First-principles data

ordered Sc0.6Ga0.4N (space group I4/mmm), -2.4% (001) biaxial strain
functional: PET-OMat-S+D3(BJ) (machine-learned potential)
energy relative to the unstrained cell: 16.53 meV/atom
mean in-plane stress, positive in tension: -11.02 GPa

TiSi2 (space group Fm-3m)
functional: PET-MAD-S 1.6 (machine-learned potential)
remark: without LO-TO splitting
highest zone-center phonon frequency: 294 cm⁻¹